{"formula": "Ga₃Al₄Sb₇", "sg": "I4̄m2, tetragonal", "xc": "PBEsol", "directionally averaged hole effective mass (harmonic mean) [mₑ]": 0.110, "G_Hill [GPa]": 29.99, "E_Hill [GPa]": 75.67, "second-order elastic constant C11 [GPa]": 98.40, "second-order elastic constant C12 [GPa]": 21.42}
{"formula": "K₂ZnSiS₄", "sg": "I4̄, tetragonal", "xc": "PBEsol", "directionally averaged hole effective mass (harmonic mean) [mₑ]": 1.046, "G_Hill [GPa]": 13.86, "E_Hill [GPa]": 36.54, "second-order elastic constant C11 [GPa]": 76.33, "second-order elastic constant C12 [GPa]": 27.59}
{"formula": "GaBP2", "sg": "P3m1", "xc": "PBEsol", "remark": "doubtful: the gap is so narrow that the bands may be inverted", "directionally averaged hole effective mass (harmonic mean) [mₑ]": 0.320}
{"formula": "YAlP2", "sg": "P3m1", "xc": "LDA", "directionally averaged hole effective mass (harmonic mean) [mₑ]": 1.218}
{"formula": "CuAsO4", "sg": "I-4", "xc": "PBEsol", "directionally averaged hole effective mass (harmonic mean) [mₑ]": 2.466, "G_Hill [GPa]": 27.42, "E_Hill [GPa]": 67.77, "second-order elastic constant C11 [GPa]": 141.9, "second-order elastic constant C12 [GPa]": -29.99}
{"formula": "GaNbO4", "sg": "F-43m", "xc": "WC", "remark": "doubtful", "directionally averaged hole effective mass (harmonic mean) [mₑ]": 3.528}
{"formula": "Ba2GaSbO6", "sg": "Fm-3m", "xc": "r2SCAN", "remark": "doubtful", "directionally averaged hole effective mass (harmonic mean) [mₑ]": 1.036}
{"formula": "SrPbTi2O6", "sg": "Pmm2", "xc": "PBEsol", "remark": "doubtful", "directionally averaged hole effective mass (harmonic mean) [mₑ]": 0.963}
{"formula": "In3Al2P3Sb2", "sg": "Imm2", "xc": "r2SCAN", "directionally averaged hole effective mass (harmonic mean) [mₑ]": 0.301, "maximum zone-centre vibrational frequency of the computational cell [cm-1]": 406.9}
{"formula": "Ca4Po3S", "sg": "Pm-3m", "xc": "PBEsol", "directionally averaged hole effective mass (harmonic mean) [mₑ]": 0.246, "G_Hill [GPa]": 24.68, "E_Hill [GPa]": 61.30, "second-order elastic constant C11 [GPa]": 90.71, "second-order elastic constant C12 [GPa]": 14.00}
{"formula": "Sn3SeS5", "sg": "R3", "xc": "r²SCAN+D3(BJ)", "directionally averaged hole effective mass (harmonic mean) [mₑ]": 1.049}
{"formula": "Cs₃KMoWO₈", "sg": "P3m1, trigonal", "xc": "AM05", "remark": "doubtful", "directionally averaged hole effective mass (harmonic mean) [mₑ]": 4.648}
{"formula": "Cs₂AcLaS₃O", "sg": "Pm, monoclinic", "xc": "r2SCAN", "remark": "doubtful", "directionally averaged hole effective mass (harmonic mean) [mₑ]": 1.081}
{"formula": "Be₂PAt", "sg": "I4̄2d, tetragonal", "xc": "PBEsol", "directionally averaged hole effective mass (harmonic mean) [mₑ]": 0.303, "G_Hill [GPa]": 35.22, "E_Hill [GPa]": 87.37, "second-order elastic constant C11 [GPa]": 87.88, "second-order elastic constant C12 [GPa]": 32.18}
{"formula": "Sr₂CdAsSb", "sg": "Cmc2₁, orthorhombic", "xc": "TASK", "directionally averaged hole effective mass (harmonic mean) [mₑ]": 0.433}
{"formula": "Cd3ZnTe4", "sg": "Pmm2", "xc": "r2SCAN", "directionally averaged hole effective mass (harmonic mean) [mₑ]": 0.215}